orthorhombic Ga2BN2P(100) (Imm2, orthorhombic), thickness t = 4.8 Å
functional: HSE06
surface energy: 1.3 J/m²

monoclinic Hf2NiGeSi(010) (C2/m, monoclinic), thickness t = 7.7 Å
functional: r2SCAN
surface energy: 2.4 J/m²

Zr2Nb5C3 (R-3m), neutral Nb vacancy (site 2 of 3), 40-atom cell, from the pure elements
functional: r2SCAN
formation energy: 3.3 eV

Ga2S2Te (I41md), Br substituting for Te, 1 in 6
functional: r2SCAN
lattice constant a: 7.216 Å
lattice constant c: 10.14 Å
mean distance from the doped site to its 2 nearest neighbours: 2.487 Å
change in volume per atom: 1.233 %

rhombohedral InSbSeTe2 (R-3m, rhombohedral), two-dimensional crystal, layer count 1
functional: rev-vdW-DF2
remark: doubtful
ionization energy: 5.5 eV

ThNI (P4/nmm), sheet, 3 layers
functional: TASK
electron affinity: 2.5 eV

tetragonal Cs2ReFBr5(100) (I4mm, tetragonal), thickness t = 14.9 Å
functional: r2SCAN
remark: not the ground state
magnetic moment: 0.3 μB per atom

stannite Cu2CdGeS4
functional: SCAN+rVV10
onset of strong absorption (10 per μm): 1.827 eV
reflectance at 589 nm: 28.37 %
refractive index at 589 nm: 3.016
extinction coefficient at 589 nm: 0.845
refractive index at 193 nm: 2.189
extinction coefficient at 193 nm: 1.467

monoclinic AuAg6Zn2(001) (C2/m, monoclinic), thickness t = 9.5 Å
functional: LDA
density of states within about 0.2 eV of the Fermi level: 0.267 states/eV per atom

hexagonal U2Co3Si(10-10) (P63/mmc, hexagonal), thickness t = 13.1 Å
functional: LDA
magnetic moment: 0.1 μB per atom

orthorhombic Ti3O4 (Fmmm, orthorhombic)
functional: SevenNet-l3i5 (machine-learned potential)
volume: 10 Å³ per atom

orthorhombic MnFeGe(010) (Pmmn, orthorhombic), thickness t = 5.7 Å
functional: HSE12s
calculated band gap: 0.0 eV